Calculated properties

formula	case	theory	result
polar orthorhombic (Pca21) ZrO2 with Ge on 12.5% of the cation sites, with the dopants clustered on neighbouring sites	stress-free, Zr28Ge4O64 cell	r²SCAN+rVV10	volume per cation 33.52 Å3; mean polar shift of the anions from ideal fluorite positions 0.201 Å
polar orthorhombic (Pca21) HfO2 with Ba on 3.12% of the cation sites and compensating vacancies on 1.56% of the O sites	(001) film at +3% biaxial strain, one quasi-random Hf31BaO63 cell, uniform polarization reversal with oxygen crossing the cation planes, through Pbcm	r²SCAN+rVV10	volume per cation at the transition state 33.68 Å3; computed E_gap (at the transition state) 3.46 eV